Compound & Space group & Theory & Remark & Mean electron mass [m_e] \\
\hline
BaLuF₅ & No. 123 & HLE16 & - & 1.00 \\
ZnIn2ZrN4 & I-4 & r2SCAN & - & 0.40 \\
MgSc₂HfO₆ & No. 146 & HSE06 & - & 1.83 \\
NaAlTe2 & R-3m & r2SCAN & - & 0.30 \\
Ba₂SrPbTe₂S₂ & No. 10 & PBEsol & doubtful & 0.45 \\
BaSiSe₃ & No. 12 & AM05 & - & 0.72 \\
NaLaSeS & No. 12 & PBEsol & doubtful & 0.60 \\
Ba₂CaSiO₅ & No. 111 & r2SCAN & - & 0.43 \\
CaInAlCl₆ & No. 149 & HSE06 & - & 0.86 \\
MgZn4Se2Te3 & R3m & rev-vdW-DF2 & - & 0.10 \\
Pb₂NiF₆ & No. 147 & rVV10+SOC & - & 2.37 \\
In4BrCl3 & Cm & r2SCAN & - & 0.29 \\